DFT results

At the DFT-PBEsol level, Na₃CuO₂ in Ibam (biaxially strained by -0.8% in the (001) plane) shows a calculated energy band gap of 1.30 eV.

At the PET-OMat-S (machine-learned potential) level, Ti₃TaAl₈ in Imm2 (biaxially strained by +2% in the (010) plane) shows an energy relative to the unstrained structure of 7.219 meV/atom and a mean biaxial stress (tension positive) of 3.522 GPa.

At the rev-vdW-DF2 level, PdSeS in Pca2₁ (biaxially strained by -2% in the (001) plane) shows an energy relative to the unstrained structure of 5.920 meV/atom and a mean biaxial stress (tension positive) of -2.562 GPa.

At the r2SCAN+D3(BJ) level, ScNbSe2Te2 in P-6m2 (on the lattice of YNbSe2Te2) shows a mean density of states in a window of roughly ±0.2 eV centred on E_F of 0.968 states/eV per atom.